Task: estimate the vdW-DF-C09 result for Zn substituting for Tl in Tl2CrFeF6 in I4/mmm (1 in 6).
Answer: total magnetic moment per cell 23 Bohr magnetons and maximum spin magnetic moment on a single atom 3.639 Bohr magnetons

Q: What does N12 give for Co_Ru in LaYRu4 in F-43m, cubic (on 1 of 16 sublattice sites) (remark: doubtful)?
A: The total magnetic moment per cell is 0.399 Bohr magnetons.

Q: What does TASK give for Ba_K in Cs2KRhCl6 in Fm-3m, cubic (on 1 of 4 sublattice sites)?
A: The total magnetic moment per cell is 1 Bohr magnetons and the maximum spin magnetic moment on a single atom is 0.262 Bohr magnetons.

Task: estimate the r2SCAN+rVV10 result for Mg_W in tungstenite (WS2) in P63/mmc, hexagonal (on 1 of 8 sublattice sites) (remark: doubtful).
Answer: total magnetic moment per cell 0.318 Bohr magnetons and maximum spin magnetic moment on a single atom 0.068 Bohr magnetons

Task: estimate the PBEsol0 result for H substituting for O in cubic BaZrO3 in Pm-3m (1 in 24) (remark: doubtful).
Answer: total magnetic moment per cell 0.250 Bohr magnetons and maximum spin magnetic moment on a single atom 0.037 Bohr magnetons

Task: estimate the r2SCAN+D3(BJ) result for neutral C_i in CuN3C3H4Cl in P-1, triclinic (24-atom simulation cell).
Answer: total magnetic moment per cell 2 Bohr magnetons

Task: estimate the r2SCAN+rVV10 result for Au_Pt in PtN2O2 in R-3m, rhombohedral (on 1 of 7 sublattice sites).
Answer: total magnetic moment per cell 1 Bohr magnetons and maximum spin magnetic moment on a single atom 0.408 Bohr magnetons

Task: estimate the HSEsol result for Cl_P (next to 6 Cr and 3 Nb) in NbCrP in P31m, trigonal (on 1 of 9 sublattice sites).
Answer: total magnetic moment per cell 15.66 Bohr magnetons and maximum spin magnetic moment on a single atom 2.518 Bohr magnetons

Task: estimate the r2SCAN+rVV10 result for neutral V_At in MgH4O2At2 in C2/m, monoclinic (36-atom simulation cell).
Answer: total magnetic moment per cell 0.998 Bohr magnetons and maximum spin magnetic moment on a single atom 0.091 Bohr magnetons

Task: estimate the PBEsol result for neutral V_Ni in Ac2MnNiO6 in C2/m, monoclinic (40-atom simulation cell).
Answer: total magnetic moment per cell 16 Bohr magnetons and maximum spin magnetic moment on a single atom 2.546 Bohr magnetons

Q: What does r2SCAN give for Ru_Cd in B1 CdS (on 1 of 27 sublattice sites) (remark: doubtful)?
A: The total magnetic moment per cell is 0.496 Bohr magnetons and the maximum spin magnetic moment on a single atom is 0.342 Bohr magnetons.

Task: estimate the rVV10 result for Ir_Cu in CuC2N3 in Cmcm, orthorhombic (on 1 of 6 sublattice sites).
Answer: total magnetic moment per cell 1.994 Bohr magnetons and maximum spin magnetic moment on a single atom 0.838 Bohr magnetons

Q: What does DD-r2SCANH give for Sc_Mg in chalcopyrite MgSiP2 in I-42d, tetragonal (on 1 of 16 sublattice sites) (remark: doubtful)?
A: The total magnetic moment per cell is 1 Bohr magnetons.

Q: What does PBEsol give for As_O (site 2 of 7) in β-Mg2V2O7 (7.14% As substitution)?
A: The total magnetic moment per cell is 1 Bohr magnetons and the maximum spin magnetic moment on a single atom is 0.408 Bohr magnetons.

Q: What does PBEsol give for C_O in α-cristobalite SiO2 in P41212, tetragonal (3.12% C substitution)?
A: The total magnetic moment per cell is 2 Bohr magnetons and the maximum spin magnetic moment on a single atom is 0.989 Bohr magnetons.

Task: estimate the PBEsol result for neutral V_Ag (3-fold site) in Ag3PtF7 in Cm, monoclinic (33-atom simulation cell).
Answer: total magnetic moment per cell 0.931 Bohr magnetons and maximum spin magnetic moment on a single atom 0.195 Bohr magnetons